First-principles data

r²SCAN gives Li$_{4}$CaZn$_{2}$ [R$\bar{3}$m] a shear modulus of 14 GPa and a Young modulus of 36 GPa. r²SCAN gives CuNi$_{4}$S$_{8}$ [F$\bar{4}$3m] a shear modulus of 40 GPa.